First-principles data

the MoPt2(110) surface (space group No. 71) (d_slab = 9.0 Å) was studied in HSE06, where its density of states within about 0.2 eV of the Fermi level equals 0.429 states/eV per atom.
Within PBEsol, the point defect Br_S (next to 4 Mg) in Mg3Cd3S2Se4 (space group No. 156) (site fraction 1/8) (remark: doubtful) is found to have a substitution energy of 1.27 eV.
Within PBEsol, Ti5Se4 (space group No. 87) is found to have a volume of 17.5 Å³/atom.
Within PBEsol, Mg3TlInGa3 (space group C2) is found to have a density of 6.033 g/cm³, a mean distance to the nearest neighbour of 2.956 Å, a mean distance from In to its 12 nearest neighbours of 3.178 Å and a mean distance from Tl to its 12 nearest neighbours of 3.178 Å.